RPBE//rev-vdW-DF2 run on Ti(NH3)I(ads) → Ti(NH3)(ads) + I(ads) on TiN(100) with mixed N/Ti termination (remark: this method puts whole depositions too far uphill) finished: reaction energy (each species adsorbed separately) = 1.01 eV
rev-vdW-DF2//r2SCAN+rVV10 run on otherwise hydrogen-terminated Si(110) surface, reaction Si2H5* → SiH* + SiH4(g) (elimination from an adsorbed fragment; the group's SiH3 leaves with one of its own H atoms) at two bonded surface atoms (Si-Si2H5 and Si-H), A = 1.25 nm² per surface cell (remark: not checked against measurements) finished: reaction energy (to the separated products) = 1.92 eV
optB88-vdW//rev-vdW-DF2 run on dissociation step *Si(CH3)(OH) → *CH3 + *SiOH on the (0001) facet of Ru (remark: not checked against measurements) finished: reaction energy (each species adsorbed separately) = -0.17 eV
optB88-vdW//rev-vdW-DF2 run on the reaction HCN* → CN* + H* on Si-terminated PtSi(011) (axes b < a < c) (remark: not checked against measurements) finished: reaction energy (each species adsorbed separately) = -0.45 eV
r2SCAN+rVV10 run on bare Co(0001), reaction Ru(tmm)(CO)3 → Ru(tmm)(CO)2* + CO* (Ru(tmm)(CO)3 = tricarbonyl(trimethylenemethane)ruthenium) at a full inhibitor layer of (dimethylamino)trimethylsilane (bound by SiMe3(NMe2) → SiC5H14N* + ½ H2; 2.0 per nm²), 1.47 nm² cell (remark: not checked against measurements; the inhibitors move aside, over an unknown barrier) finished: reaction energy (from the separated reactants to the adsorbed products) = -1.85 eV
rev-vdW-DF2//r2SCAN+rVV10 run on pristine Mo(110), reaction C4H7O* + H2O → butanal + OH* at a full inhibitor layer of butanal (bound by butanal → C4H7O* + ½ H2; 5.9 per nm²), A = 1.54 nm² per cell (remark: r2SCAN+rVV10 missed its lab check on layers' densities and losses; the reference surface relaxed to a lower form) finished: reaction energy (from the separated reactants to the adsorbed products) = -0.55 eV, reaction energy (from the separated reactants to the separated products) = 0.05 eV, reaction energy (from the separated reactants to the separated products, with the surface annealed) = -0.02 eV, desorption energy of the gaseous product = 0.60 eV
r2SCAN+rVV10 run on methylated amorphous SiO2 with 2.8 × 10¹⁴ Si-CH3/cm² and 1.4 × 10¹⁴ OH/cm² (SiOCH model), reaction O-H* + SiMe(NMe2)3 → O-SiMe(NMe2)2* + HNMe2 (SiMe(NMe2)3 = tris(dimethylamino)(methyl)silane), A = 1.45 nm² per cell (remark: not checked against measurements; one patch of a glass that a learned potential made; the slab may have a lower form) finished: reaction energy (from the separated reactants to the adsorbed products) = -1.54 eV, reaction energy (from the separated reactants to the separated products) = -1.15 eV, desorption energy of the gaseous product = 0.38 eV
r2SCAN+rVV10//rev-vdW-DF2 run on hydrogen transfer from adsorbed CH3C(CH3)CH3 to the N-terminated ε-TaN(10-11) surface to form adsorbed CH3C(CH2)CH3 (remark: not checked against measurements) finished: reaction energy (each species adsorbed separately) = -1.29 eV